First-principles data

DFT (r2SCAN) predicts that a pair of substitutional Al and S atoms on the Cu sublattice of Cu in Fm-3m (cell with 108 lattice sites, actual separation 2.83 Å, nominal site separation 2.53 Å, 4 mutual host neighbours) has a closest S-Cu contact of 2.37 Å and an off-center displacement of S of 0.24 Å.